Simulation summary

Q: What does DFT-r2SCAN give for Ti substituting for Zr (9-fold site) in Zr3Ga5 (Cmcm) (1 in 12)?
A: The substitution energy E_sub is 0.50 eV.